{"compound": "CsLiCdO2", "space_group": "P-1", "system": "(010) surface, 5.6 Å film", "method": "hybrid DFT (HSE06)", "calculated band gap [eV]": 2.6}
{"compound": "monoclinic Ag2In5Sn", "space_group": "Cm, no. 8", "method": "hybrid DFT (HSE06)", "calculated band gap [eV]": 0.0}
{"compound": "TeSePtS6", "space_group": "Cm", "method": "r²SCAN+D3(BJ)", "calculated band gap [eV]": 0.4}
{"compound": "tetragonal TaRh (001)", "space_group": "P4/nmm, no. 129", "system": "6.0-Å-thick slab", "experiment": "bulk TaRh (phase not stated): band gap 0 eV (a metal, no gap)", "method": "hybrid DFT (HSE06)", "calculated band gap [eV]": 0.0}